Calculated properties

When interstitial H next to interstitial H in α-Al2O3 (space group R-3c) (charge +2, C1 symmetry, local vibrational mode: the 5th highest of 6, shared by the defect's H and H) is calculated with r2SCAN meta-GGA, the fraction of the mode's kinetic energy on the other of the two defect H atoms is 0.45, the proportion of the vibrational mode's kinetic energy carried by one atom of the defect's hydrogen pair is 0.44, the KE(O)/KE(mode) for O at 0.99 Å from defect H (higher ratio of 2 such atoms) is 0.03, the KE(O)/KE(mode) for O at 0.99 Å from defect H (lower ratio of 2 such atoms) is 0.03 and the angle between the c axis and the displacement of the other of the two H atoms in the defect is 82 deg.